Compound, Symmetry, System, Method, Remark, Result, lab value
ordered AlP₀.₇₅As₀.₂₅, No. 115, "Ge-for-Al substitution (next to 2 As and 2 P), 12.5% Ge doping, +1.5% biaxial strain in the (001) plane", GGA-PBE, -, length of lattice vector a 3.993 Å; unit-cell edge length c 11.01 Å; average of the 4 shortest interatomic distances from the doping site 2.498 Å; change in average atomic volume 0.366 %, -
Ta2PdS6, C2/m, "sheet, 1 layer", PBE+D3(BJ), -, cleaving energy 0.51 J/m², -
ordered Ge₀.₅Si₂.₅N₄, No. 82, "neutral N-site vacancy (next to 1 Ge and 2 Si), 28 atoms per supercell", PBE0@PBE, -, computed largest Eg near the Fermi energy 1.729 eV; computed HOMO-LUMO gap 1.683 eV; total magnetization of the cell 0.999 μ_B; maximum spin magnetic moment on a single atom 0.167 μ_B, -
(0 1 0)-oriented alpha-MoGe₂ surface, -, film thickness 3.5 Å, GGA-PBE, -, workfunction 4.44 eV, -
ordered Al₀.₅In₀.₅, No. 123, "Pb-for-In substitution, 1 of 16 replaced", r²SCAN, doubtful, density of states within about 0.4 eV of the Fermi energy 0.389 states/eV per atom, -
ordered Ge₀.₃₇₅Si₀.₆₂₅, No. 160, "In-for-Ge substitution (site 5 of 6), 1 of 18 replaced", GGA-PBEsol, -, length of lattice vector a 3.912 Å; unit-cell edge length c 77.06 Å; average of the 4 shortest interatomic distances from the doping site 2.552 Å; change in average atomic volume 0.820 %, -
(0 1 0)-oriented ordered In₀.₂₅Ga₀.₇₅P surface, No. 8, film thickness 7.8 Å, PBE+D3(BJ), -, CBM depth below vacuum 4.06 eV, -
Heusler LuCu₂In, -, -, GGA-PBE, -, length of lattice vector a 6.572 Å, a = 6.509 Å (MnCu2Al type)